Calculated properties

(100) monoclinic Ir2Co surface [C2/m, monoclinic], t_film = 9.3 Å; LDA; net magnetic moment: 0.58 μB/atom